DFT results

| formula | space group | case | theory | surface energy σ [J m-2] |
|---|---|---|---|---|
| CdBaSbF | P4/nmm | (100) face, t_film = 9.1 Å | PET-OMat-S (machine-learned potential) | 0.45 |
| Al₂In₃As₅ | R3m | (112̄0) face, t_film = 4.2 Å | DFT (PBEsol) | 0.51 |
| barium disilicide | P6/mmm | (112̄0) face, t_film = 12.3 Å | PET-MAD-S 1.6 (machine-learned potential) | 0.38 |
| Ti₂CN | R3̄m | (112̄0) face, t_film = 9.0 Å | DFT (PBEsol) | 3.50 |